Simulation summary

r2SCAN+rVV10//rev-vdW-DF2 gives the surface reaction CH3OH_ads → CH2OH_ads + H_ads on single-crystal Mo(110) (remark: not checked against measurements) an energy of reaction with all species adsorbed separately of -0.66 eV.